Calculated properties

Task: estimate the r2SCAN on r2SCAN+rVV10 geometries result for intact adsorbed GaMe3 on non-crystalline SiO2 carrying 4.1 OH per nm² of surface (coverage 0.69 × 10¹⁴ cm⁻²) (remark: one small patch, and a learned potential made the glass; the surface is metastable, as it has a lower form).
Answer: adsorption-induced vacuum level shift ΔE_vac (relative to the surface without adsorbate) -0.15 eV

Task: estimate the PBEsol ΔSCF on r2SCAN+rVV10 geometries result for an O atom (in CHO2; bonded to C, and to Si of the surface) of reacted HCOOH (split into CHO2 (on Si) and H (on Si)) on bare Si(100), with buckled dimers (p(2×2)) (coverage 0.85 per nm²) (remark: not checked against measurements; other products may be lower).
Answer: O 1s CLS vs. C-bonded O in gas-phase HCOOH -1.26 eV

Q: What does HSE06 on r2SCAN geometries give for an In atom (bonded to 6 O at 2.10 to 2.26 Å) in amorphous InGaZnO4 (cooled at 3 K/ps) (defect-free, quenched sample 1) (remark: such values missed their lab check, which had only other elements; a learned potential made the glass)?
A: The QCC C_Q for In-115 is -80 MHz.

Task: estimate the r2SCAN+rVV10 result for interstitial C in zinc-blende InAs (F-43m).
Answer: carbon Bader net charge at a total defect charge of +1 -1.12 e

Q: What does LAK on r2SCAN geometries give for an O atom (bonded to 2 In and 2 Zn; 3.14 Å from the defect) at interstitial H (charge -1; as H on metal; nearest metals Zn at 1.6 Å, Zn at 1.9 Å, In at 2.7 Å, Zn at 2.9 Å and Zn at 2.9 Å) in indium zinc oxide (amorphous, 1 In per 3 Zn) (remark: such values missed their lab check; a learned potential made the glass; usually not the lowest form at this charge; includes a lasting rearrangement of the glass)?
A: The ¹⁷O C_Q is 4.00 MHz.

Q: What does harmonic transition-state theory on RPBE//rev-vdW-DF2 give for the reaction Me-amd* + O* → CH3NC(CH3)NCH2* + OH* on Ru(10-15) (Me-amd: N,N'-dimethylacetamidinate)?
A: The base-10 logarithm of the per-site forward rate constant in s⁻¹ at 200 °C and unit coverages is -6.9, the base-10 logarithm of the per-site forward rate constant in s⁻¹ at 300 °C and unit coverages is -3.6, the base-10 logarithm of the per-site forward rate constant in s⁻¹ at 400 °C and unit coverages is -1.2 and the log10 of the reverse rate constant in s⁻¹ at 300 °C, per site at unit coverages is -1.9.

Q: What does HSE06 (partly with r2SCAN force constants) + T-matrix and Boltzmann transport give for a vacancy on the B sublattice of zinc blende BN (defects of charge -3, ignoring scattering from mobile carriers) (remark: the same calculation in r2SCAN missed its lab check on dopants that give free carriers; the defect's scattering is probably a little low; a lower structure may have been missed; this charge state may not be the stable one)?
A: The lattice thermal conductivity at 300 K for a defect concentration of 1 × 10¹⁷ cm⁻³ is 904 W/m-K, the phononic thermal conductivity at 300 K with 1 × 10¹⁸ defects per cubic centimeter is 893 W/m-K, the κL at 300 K with 1 × 10¹⁹ defects/cm³ is 803 W/m-K, the phonon thermal conductivity at 300 K and a defect density of 1 × 10²⁰ cm⁻³ is 486 W/m-K and the phonon thermal conductivity at 300 K and a defect density of 1 × 10²¹ cm⁻³ is 196 W/m-K.

Task: estimate the HSE06 hybrid DFT result for substitutional Mn on the Si site (Mn_{Si}) in 4H-SiC (4H polytype, charge -1, spin 2, on the quasi-cubic site of Si, about Cs symmetry, nucleus: Si with 4 C at 1.83 to 1.90 Å, 3.09 Å from the atom with the most spin, mean of 2 alike, the higher in isotropic coupling's size of 2 such).
Answer: site spin magnetisation (Voronoi-cell integration) 0.022 electrons, net s-electron spin within the atom's projector augmented-wave sphere 0.004 electrons, PAW-sphere p spin population of the atom 0.004 electrons and d-orbital spin population in the atom's PAW sphere 0.004 electrons

Q: What does PBEsol ΔSCF on r2SCAN+rVV10 geometries give for a C atom (bonded to H and 2 C; one of 3 alike) of intact adsorbed pyridine on clean (110) surface of NiAl (coverage 1.08 × 10¹⁴ cm⁻²) (remark: its lab check passed, but had no case like this; a charge-transfer final state, so the main line may lie higher)?
A: The C 1s binding energy (referenced to the Fermi level, calibrated to one measured line) is 285.10 eV.

Task: estimate the r2SCAN+rVV10 result for a vacuum-separated Hf0.5Zr0.5O2 (111) slab containing 5 cation planes and constructed from the non-centrosymmetric orthorhombic structure (space group Pca2_1) (polarization along c, alternating Hf and Zr planes, 1 Cl⁻ adsorbed on the positive surface and as many H⁺ on the negative surface per 45 Å² cell) (remark: not checked against measurements; sensitive to the arrangement of H; the k-mesh can miss a band edge).
Answer: IP of the P+ surface 7.30 eV, E_vac − E_VBM at the negative polar surface 5.87 eV, Eea (positively polarised face) 3.33 eV, EA of the negatively polarized surface 1.89 eV and calculated band-gap energy (counting any surface states) 3.98 eV

Q: What does DD-RSH-CAM give for a Pd interstitial defect (Pd_{i}) in InP (remark: a lower state may be missing; a further charge may be stable; this method missed its lab check)?
A: The highest stable charge state is 1 e and the lower limit of the stable charge states is 0.00 e.

Task: estimate the HSE06 hybrid DFT result for a near-interface Si DB (back bonds to 2 Si + 1 Ge) in nitrided SiO2/strained Si0.75Ge0.25(110) (lattice-matched to Si) (in the Si0.75Ge0.25, 0.7 Å away from interface 1) (remark: one site in one model; one charge is only metastable; this method failed its lab check on Si and SiC).
Answer: (+1/0) charge transition level above the VBM of Si0.75Ge0.25 -0.11 eV, trap level (+1/0) below EC of Si0.75Ge0.25 1.01 eV, thermodynamic transition level ε(+1/0) relative to the valence band maximum of amorphous SiO2 3.66 eV and EC − Et (+1/0, a-SiO2) 3.81 eV

Task: estimate the r2SCAN + transition-state theory with r2SCAN vibrations result for V_Zr–V_Al complex in Al3Zr4 (P6/mmm, No. 191) (remark: this method missed its lab check on diffusion in compounds; a lower path may exist; uses lower magnetic states in which it wasn't relaxed).
Answer: log10(D_defect,c / cm² s⁻¹) at 300 °C -22.3

Q: What does transition-state theory on r2SCAN+rVV10 give for the reaction RuO4 → RuO3* + O* at a full inhibitor layer of butanethiol (bound by BuSH → C4H9S* + ½ H2; 6.1 per nm²) on bare Cu(111) (1.48 nm² cell, gas at 10 Pa) (remark: not checked against measurements; from a constrained structure, not a true saddle; includes a rearrangement of the surface; the adsorbed precursor is ionized, so this holds only at about one per cell; the inhibitors move aside, over an unknown barrier; the top may be a constrained point on the way into the layer; with estimated vibrations)?
A: The common logarithm of the net per-site reaction rate in s⁻¹ at 150 °C, competition from other reactions ignored is -2.8, the common logarithm of the net per-site reaction rate in s⁻¹ at 250 °C, competition from other reactions ignored is -2.1 and the common logarithm of the net per-site reaction rate in s⁻¹ at 350 °C, competition from other reactions ignored is -1.5.

Task: estimate the HSE06 ΔSCF on r2SCAN+rVV10 geometries result for a Si atom (in C3H9Si; bonded to 3 C, and to O of the surface) of reacted SiMe3Cl (split into C3H9Si (on O) and Cl (on In)) on pristine bixbyite-type In2O3(111) (coverage 0.56 × 10¹⁴ cm⁻²) (remark: its lab check passed, but had no case like this; other products may be lower).
Answer: Si 2p3/2 binding energy (referenced to the vacuum level of the adsorbate-free surface, calibrated to one measured line) 105.50 eV

Q: What does RPBE//rev-vdW-DF2 give for SiCl3F(a) → SiCl3(a) + F(a) on the Si-terminated (110) face of Mo3Si (remark: not checked against measurements)?
A: The ΔrE for separately adsorbed species is -0.63 eV.

Q: What does PBEsol in Quantum ESPRESSO on r2SCAN+rVV10 geometries give for an isolated slab with 6 metal-atom layers built from bulk P21/c ZrO2 in the (011) orientation (clean surface) (remark: not checked against measurements)?
A: The γ_surf (mean of both faces) is 1.50 J/m2.

Q: What does r2SCAN+rVV10 give for single Ni atom on free-standing ML 1H-WS2 with an in-plane S divacancy, both vacancies in the top face at adjacent sites (at the first-order saddle point of the penetration path)?
A: The out-of-plane position relative to the sheet centre plane is -0.62 Å, the net atomic charge of Ni from Bader analysis is 0.03 e, the Hirshfeld moment on Ni is 0.00 Bohr magnetons, the net spin magnetization is 0 Bohr magnetons, the shortest Ni–S distance d_min is 2.08 Å and the shortest Ni–W distance d_min is 2.19 Å.

Q: What does HSE06 on r2SCAN+rVV10 geometries give for a rocksalt (RS) GaN supercell with substitutional doping of 8.33 Zn per 100 cations and 8.33 O per 100 anions (0 GPa, Ga44Zn4N44O4 quasirandom supercell, single configuration) (remark: this method missed its lab check)?
A: The calculated band-gap energy (counting any defect levels) is 2.05 eV.

Q: What does r2SCAN+rVV10 give for an inhibitor layer of (diethylamino)trimethylsilane (bound by SiMe3(NEt2) → SiC7H18N* + ½ H2) on pristine W(110) (1.48 nm² supercell, coverage of 0.7 molecules/nm²)?
A: The θ_vdW is 0.33, the largest pinhole diameter is 7.0 Å and the mean thickness of the molecular layer, from the surface to each molecule's top atom is 5.4 Å.

Q: What does r2SCAN with semicore states give for an O atom (bonded to 2 In, 1 Ga and 1 Zn at 1.85 to 2.30 Å) in amorphous In-Ga-Zn oxide (In:Ga:Zn = 3:1:1) (defect-free, quenched sample 4) (remark: such values missed their lab check; a learned potential made the glass)?
A: The ¹⁷O C_Q is -3.16 MHz.

Q: What does rev-vdW-DF2//r2SCAN+rVV10 give for the reaction HCl(g) → HCl(surface, split or whole) on pristine GaN(10-10) after adsorption of 4.1 HCl/nm² (in-plane supercell area: 0.99 nm2) (remark: not checked against measurements)?
A: The avg. reaction energy, zero to current coverage is -2.98 eV and the mean energy change of the reaction on going from 3.0 nm⁻² to this coverage is -3.07 eV.

Q: What does DD-RSH-CAM give for a Mn interstitial defect (Mn_{i}) in GaAs (remark: a lower state may be missing; a further charge may be stable; this method missed its lab check)?
A: The highest stable charge state is 2 e and the lower limit of the stable charge states is 0.00 e.

Task: estimate the r2SCAN meta-GGA result for InGaZnO4 (R3m) with Nb on 25% of the Zn sites (3.1×10²¹ cm⁻³) (crystal with Ga and Zn in separate layers, periodic array of neutral dopants, at the undoped r2SCAN lattice, no spin-orbit coupling) (remark: not checked against measurements).
Answer: ratio of doped to pristine band group velocity at the Fermi level, with supercell folding corrected for 0.99, spectral weight of the unfolded band at the Fermi surface 94 %, contribution of niobium orbitals to the band on the Fermi surface (FS) 2.4 % and projected weight of the undoped band on the atom to be replaced, at the Fermi surface 1.9 %

Task: estimate the LC-ωPBE-D3(BJ)/SMD//B3LYP-D4 result for water-induced Ga–O bond scission in aqueous Ga(OH)F(H2O)-OGa(OH)2(H2O) (a molecular model of Ga2O3) (hydrolysis in pure water, 3 additional explicit water molecules) (remark: this method missed its lab check; the metal has fewer neighbors than in many solids, so may react far more easily than its film; the metal may hold too few waters; ωB97M-V's barriers on metals are below measured ones; forms with a further bridge, which can be much lower, were left out).
Answer: Gibbs free energy barrier at 25 °C (largest rise from the reactants or any preceding minimum) 30.5 kJ/mol and log10(k_Eyring/s⁻¹) per bond at 25 °C in pure water 7.4

Task: estimate the r2SCAN+rVV10//rev-vdW-DF2 result for CH3NH on the Si-terminated (111) surface of NiSi2 (remark: the same calculation in rev-vdW-DF2 missed its lab check).
Answer: formation energy relative to CH4(g), NH3(g) and H2(g) 0.05 eV

Task: estimate the ωB97X-D3(BJ) result for gaseous AsClBr2⁻ (doublet, anion of: dibromochloroarsine).
Answer: d(As–Cl) 2.184 Å, center-to-ligand As-Br separation 2.603 Å, θ(Br–As–Br) 175 deg and Br–As–Cl angle 93 deg

Q: What does harmonic transition-state theory on rev-vdW-DF2 give for the reaction Al(MeCp)* → Al* + (MeCp)* on Al/Sc-terminated Al3Sc(111) (remark: this method missed its lab check on barriers; DFT didn't follow the whole path)?
A: The log10(kf/s⁻¹) at 200 °C is 8.1, the log10(kf/s⁻¹) at 300 °C is 8.7, the log10(kf/s⁻¹) at 400 °C is 9.2, the log10 of the reverse rate constant in s⁻¹ at 300 °C, per site at unit coverages is 5.4 and the log10 of the reactive sticking coefficient at 300 °C is 0.0.

Task: estimate the ωB97M-V//ωB97X-D3(BJ) result for the gas-phase dissociation IrCp(N2)⁻ → IrCp⁻ + N2 (remark: not checked against measurements).
Answer: fragmentation energy at 0 K 1.42 eV

Task: estimate the GGA-PBEsol result for the band of the torsion of CH3 bonded to N (mixed with the skeletal bend at Si bonded to two C, N and O; the higher in wavenumber of 2 such; one mode per cell) at the reacting site after the step O-H* + SiMe2(NMe2)2 → O-SiMe2(NMe2)* + HNMe2 on hydroxylated monoclinic HfO2(-111), with 2.3 terminal OH and 2.3 bridging OH per nm² (1.3 nm² cell) (remark: not checked against measurements; the product may have lower forms).
Answer: infrared intensity I⊥ (per cell, field perpendicular to the surface plane) 0.0 km/mol

Task: estimate the ωB97M-V//ωB97X-D3(BJ) result for the gas-phase reaction HN(CH3)2 + Si(O)(OSiH3)3 → CH3NHCH2 + Si(OH)(OSiH3)3 (second reactant: a molecular model of a non-bridging oxygen, which is an Si-O radical; surface modeled: silica) (remark: not checked against measurements).
Answer: enthalpy of reaction at 298 K -125.1 kJ/mol, free enthalpy of reaction ΔrG at 100 °C and 1 bar -126.3 kJ/mol, free enthalpy of reaction ΔrG at 200 °C and 1 bar -127.3 kJ/mol, free enthalpy of reaction ΔrG at 300 °C and 1 bar -128.6 kJ/mol and free enthalpy of reaction ΔrG at 400 °C and 1 bar -130.1 kJ/mol

Q: What does GGA-PBEsol give for Zn-vacancy-assisted migration of Zn-site Ti in ZnO (path: the lowest for long-range travel within one plane, charge 0) (remark: a rival form or path lies close; not checked against measurements)?
A: The activation volume for migration (positive when the barrier increases with pressure) is -9.1 Å³, the dE_m/dε for in-plane biaxial strain, (001) plane (ε > 0 in tension) is 154 meV/%, the smallest signed change in migration barrier per unit tensile strain over all orientations, uniaxial stress along [100] is -16 meV/% and the upper limit over orientations of the slope of hopping barrier versus tensile strain, uniaxial loading along [100] is 106 meV/%.